First-principles data

DFT (PBEsol) gives MgCd2ZnO4 (Amm2) (-3.6% biaxial strain parallel to (001)) a lattice constant a of 3.249 Å, a lattice constant b of 6.480 Å, a lattice constant c of 10.30 Å, a density of 5.795 g/cm³, a mean distance to the nearest neighbour of 2.020 Å and a shortest distance from O to its first shell of neighbours of 1.965 Å.